At the HSE06-D3(BJ)//r²SCAN+rVV10 level, the reaction O-H* + Ta(OEt)5 → O-Ta(OEt)4* + EtOH (first ligand exchange) on α-cristobalite SiO<sub>2</sub>(101) surface with 4.9 single silanol groups/nm² (lateral cell size 1.63 nm²) shows a calculated HOMO–LUMO gap of the thin slab before reaction (including surface states) of 7.75 eV, an E<sub>HOMO</sub> − E<sub>vac</sub> of the slab before the reaction step of -9.20 eV, a lowest unoccupied eigenvalue of the slab prior to the step (E<sub>vac</sub> = 0) of -1.44 eV, a calculated energy gap of the thin slab including surface states at the reaction's saddle point of 6.32 eV, a calculated band gap of the thin slab after the reaction step (surface states included, any gas-phase product removed) of 6.26 eV and an E<sub>HOMO</sub> − E<sub>vac</sub> of the slab after the reaction step with any gaseous product removed of -7.41 eV.